When the gas-phase ion-pair formation e⁻ + AlMe2(NC4H8) → AlMe(NC4H8)⁺ + CH3⁻ + e⁻ (ligand: pyrrolidino) is calculated with r²SCAN-D4//ωB97X-D3(BJ) (remark: not checked against measurements), the reaction threshold energy from thermochemistry at 0 K is 9.67 eV. We ran ωB97M-V//ωB97X-D3(BJ) on electron-impact ion-pair formation from gas-phase Nb(CH(CH3)2)F4, e⁻ + Nb(CH(CH3)2)F4 → NbF4⁻ + (CH3)2CH⁺ + e⁻ (remark: not checked against measurements) and found that its reaction threshold energy from thermochemistry at 0 K is 7.64 eV. When the gas-phase dissociative ionization e⁻ + Hf(OMe)4(OMe2) → Hf(OMe)3(OMe2)⁺ + OCH3 + 2 e⁻ is calculated with B2GP-PLYP-D3(BJ)//ωB97X-D3(BJ) (remark: not checked against measurements), the reaction threshold energy from thermochemistry at 0 K is 9.16 eV. When the gas-phase dissociative ionization e⁻ + BMe3(OMe2) → BMe2(OMe2) + CH3⁺ + 2 e⁻ is calculated with PBE0-D3(BJ)//ωB97X-D3(BJ) (remark: not checked against measurements), the reaction threshold energy from thermochemistry at 0 K is 14.04 eV.